orthorhombic Al2In2NP3 [Pmm2], Ge atom occupying a P lattice site (Ge_{P}) (site 1 of 2), site fraction 1/12 by AM05 (remark: doubtful: it includes the strain energy of another functional's geometry) → substitution energy E_sub 1.82 eV